Within rev-vdW-DF2//r2SCAN+rVV10, gaseous AlF2I (remark: only r2SCAN+rVV10 has a lab check's verdict) is found to have a dimerisation energy per dimer, negative if bound of -1.79 eV.

Within ωB97M-V//r2SCAN+rVV10, gaseous GaFCl2 (remark: only r2SCAN+rVV10 has a lab check's verdict) is found to have a dimerisation energy per dimer, negative if bound of -1.68 eV.